According to DFT (r2SCAN), V3Ga2Al [Cmmm] has a volume of 14 Å³/atom.

According to DFT (r2SCAN), As2La3Pt4 [C2/m] has a volume of 23 Å³/atom.

At the DFT (r2SCAN) level, Co4GaSb12 [Im-3] shows a volume of 22 Å³/atom.

According to r²SCAN+U, F9NiPd2 [P321] has a volume of 13 Å³/atom.

According to DFT (r2SCAN), Al3CaLaO7 [Cmm2] has a volume of 13 Å³/atom.

According to DFT (r2SCAN), Ni9Ti2Zn [P4/mmm] has a volume of 11 Å³/atom.

At the DFT (r2SCAN) level, GaTiZn [P-6m2] shows a volume of 15 Å³/atom.

According to DFT (r2SCAN), As2KO8Ta [C2/m] has a volume of 16 Å³/atom.

According to DFT (r2SCAN), NaInSnF6 [P42nm] has a volume of 16 Å³/atom.

At the DFT (r2SCAN) level, AgPt2Sc4Zn [R-3m] shows a volume of 18 Å³/atom.

According to DFT (r2SCAN), Lu2O4Pd [Cmce] has a volume of 13 Å³/atom.

According to DFT (r2SCAN), IrNi5Ti6 [C2/m] has a volume of 14 Å³/atom.

According to DFT (r2SCAN), Ba2S6TaZr [P2_1/c] has a volume of 24 Å³/atom.

At the DFT (r2SCAN) level, CrTiV [Cmcm] shows a volume of 14 Å³/atom.

At the r²SCAN+U level, PbFePuO6 [P-31c] shows a volume of 15 Å³/atom.

At the DFT (r2SCAN) level, MgNi10Zr [Pmmm] shows a volume of 12 Å³/atom.

At the r²SCAN+rVV10 level, Cl3H [P-1] shows a volume of 22 Å³/atom.

At the DFT (r2SCAN) level, Ba2NpO6Pt [C2/m] shows a volume of 16 Å³/atom.

According to r²SCAN+rVV10, Cl6Eu2Rb [P-31m] has a volume of 34 Å³/atom.

At the DFT (r2SCAN) level, As3Ca2InNi4 [P-4m2] shows a volume of 17 Å³/atom.

At the DFT (r2SCAN) level, NSc4Sn2 [I4/mmm] shows a volume of 20 Å³/atom.

According to r²SCAN+rVV10, MnPS4 [P-1] has a volume of 21 Å³/atom.

According to DFT (r2SCAN), CuMnNaSe2 [P3m1] has a volume of 21 Å³/atom.

At the r²SCAN+U level, NaO8V4 [Cm] shows a volume of 11 Å³/atom.